{"formula": "ε-Ti2N", "sg": "P42/mnm", "case": "-2.4% biaxial strain in the (100) plane", "xc": "hybrid DFT (HSE06)", "energy relative to the unstrained cell [meV/atom]": 13.78, "mean in-plane stress, positive in tension [GPa]": -7.830}
{"formula": "Rh₃IrAl₄", "sg": "P4/mmm", "case": "-2% equibiaxial strain in (110)", "xc": "hybrid DFT (HSE06)", "density of states within about 0.2 eV of the Fermi level [states/eV per atom]": 0.169, "energy relative to the unstrained cell [meV/atom]": 15.34, "mean in-plane stress, positive in tension [GPa]": -9.802}
{"formula": "TiOF₂ (titanyl fluoride)", "sg": "P4/mmm", "xc": "LAK", "remark": "doubtful: it includes the strain energy of another functional's geometry", "formation energy [eV/atom]": -3.55}
{"formula": "Mo3Pd", "sg": "Pm-3n", "case": "on the lattice of Nb3Pd", "xc": "SevenNet-0 (machine-learned potential)", "bulk modulus [GPa]": 150}
{"formula": "IrNi₃Cu₂", "sg": "P3̄m1", "xc": "DFT (r2SCAN)", "transverse speed of sound in a polycrystal [km/s]": 2.662, "elastic Debye temperature [K]": 392.5}
{"formula": "ScPt₂Cu", "sg": "P4/mmm", "xc": "PET-OMAD-S (machine-learned potential)", "formation energy [eV/atom]": -0.90}
{"formula": "TaPt", "sg": "Pm3̄m", "xc": "DFT (r2SCAN)", "formation energy [eV/atom]": -0.31}
{"formula": "SrGeF₆ (strontium hexafluorogermanate)", "sg": "R3̄m", "xc": "DFT (PBEsol)", "remark": "without LO-TO splitting", "highest zone-center phonon frequency [cm-1]": 633}